First-principles data

Formula; Symmetry; Method; N(E) within ~0.2 eV of EF [states/eV per atom]; Mean Fermi velocity ⟨vF⟩ [10⁵ m/s]
Mo2PtCu; P4mm; PBE; 0.741; 2.771